DFT results

[r2SCAN+rVV10] berndtite (SnS2) (space group P-3m1): mean atomic volume = 23.1 Å^3/atom
[PET-OMAD-S (machine-learned potential)] tetragonal HfZrGe (space group P4/nmm): mean atomic volume = 19.3 Å^3/atom